{"formula": "hexagonal GaN(0001)A/cubic ZrO2(111) interface, lattice match 2", "xc": "r2SCAN+rVV10", "work of separation [J/m2]": 1.97, "shortest nearest-neighbour distance across the interface [Å]": 1.87, "interface dipole [eV]": 1.43}
{"formula": "SiB3(110) with an AgBr(110) overlayer, lattice match 2", "xc": "r2SCAN+rVV10 with HSE06 band edges", "valence-band edge of AgBr above that of SiB3 [eV]": -0.322, "conduction-band edge of AgBr above that of SiB3 [eV]": -0.568}
{"formula": "BeO(10-10)/AlGaN2(010) [wurtzite (10-10)] interface", "xc": "r2SCAN+rVV10", "work of separation [J/m2]": 0.966, "shortest nearest-neighbour distance across the interface [Å]": 1.70, "interface dipole [eV]": -0.0248}
{"formula": "BAs(100)/OsSi(100) interface, lattice match 2", "xc": "r2SCAN+rVV10", "work of separation [J/m2]": 2.83, "shortest nearest-neighbour distance across the interface [Å]": 2.33}
{"formula": "NdRhO3(001)/LaRhO3(001) interface", "xc": "r2SCAN+rVV10", "work of separation [J/m2]": 3.79, "shortest nearest-neighbour distance across the interface [Å]": 2.06, "interface dipole [eV]": 0.120}
{"formula": "P63/mmc InGaO3(10-12) on F-43m CdTe(110)", "xc": "r2SCAN+rVV10 with HSE06 band edges", "valence-band edge of InGaO3 above that of CdTe [eV]": -3.02, "conduction-band edge of InGaO3 above that of CdTe [eV]": -1.02}
{"formula": "C3 Mo5 Ti3", "sg": "P4/mmm, tetragonal", "xc": "r²SCAN", "net magnetic moment μ [μB/atom]": 0.00}
{"formula": "KTaO3/AgTaO3, pseudomorphic on KTaO3(001)", "xc": "a dielectric-dependent hybrid + SOC", "remark": "this method failed a lab check: barrier for electrons", "conduction-band edge of AgTaO3 above that of KTaO3 [eV]": 0.149}
{"formula": "CuInSe2(110) with a cubic CdS(110) overlayer", "xc": "r2SCAN+rVV10 with HSE06 band edges", "valence-band edge of CdS above that of CuInSe2 [eV]": -1.12, "conduction-band edge of CdS above that of CuInSe2 [eV]": 0.245, "experiment": "the interface of CdS with CuInSe2 (chalcopyrite): valence band offset = 0.8 eV (in size, single crystal, (011) face, 298 K, CdS deposited at room temperature, non-reactive interface, photoelectron spectroscopy), conduction band offset = 0.7 eV (in size, single crystal, (011) face, 298 K, CdS deposited at room temperature, non-reactive interface, photoelectron spectroscopy)"}
{"formula": "ZnF2(100) with a hexagonal Si3N4(10-10) overlayer", "xc": "r2SCAN+rVV10 with HSE06 band edges", "valence-band edge of Si3N4 above that of ZnF2 [eV]": 1.99, "conduction-band edge of Si3N4 above that of ZnF2 [eV]": 1.63}
{"formula": "TeO2(101) covered by Cu(001)", "xc": "r2SCAN+rVV10", "remark": "this method failed a lab check: a work of adhesion's change between two substrates", "work of separation [J/m2]": 0.850, "interfacial work of adhesion (bounded above by 2γ of the metal) [J/m2]": 0.853, "Young contact angle θY [degrees]": 125}
{"formula": "perovskite CaSnO3(010) with a SrS2(112) overlayer", "xc": "r2SCAN+rVV10 with HSE06 band edges", "valence-band edge of SrS2 above that of CaSnO3 [eV]": 3.22, "conduction-band edge of SrS2 above that of CaSnO3 [eV]": 1.39}